Computed values

compound, space group, case, functional, result
NaCdInBi2, P2/m, -, r2SCAN with spin-orbit coupling, "signed inversion gap at the r2SCAN level (positive if normal, negative if inverted) -0.88 eV"
MnCuLa2O5, P-6m2, -, r2SCAN+U, formation enthalpy -2.8 eV per atom
RuSF2, Pc, -, r2SCAN+rVV10, formation enthalpy -1.5 eV per atom
SnMgY2O6, P2_1/c, -, an optimally tuned hybrid with spin-orbit coupling, theoretical band gap 6.8 eV
Sc6NiCu5O13, P-6m2, -, r2SCAN+U, mass per unit volume 4.57 g cm⁻³; density of states at the Fermi level 0.047 per eV per atom
TiHfSe3, P3m1, -, r2SCAN+rVV10, formation enthalpy -1.4 eV per atom
WNbAlMgN4(011) surface, Pmma, -, r2SCAN meta-GGA, vacuum work function 3.5 eV
half-Heusler LiInSn, F-43m, (210) surface, r2SCAN+rVV10, surface energy σ 0.8 J m-2
In2B, P2_1/m, -, r2SCAN meta-GGA, volume 20 Å^3/atom
MnNb2B4, Immm, -, r2SCAN meta-GGA, mass per unit volume 6.68 g cm⁻³; ΔE vs. competing phases 157 meV/atom; cohesive energy 6.40 eV per atom; density of states at the Fermi level 0.26 per eV per atom
MoRuIn2Se6, P-1, -, r2SCAN+rVV10, theoretical band gap 0.2 eV
PtLiSb, P6_3/mmc, -, DFT-LDA, formation enthalpy -0.6 eV per atom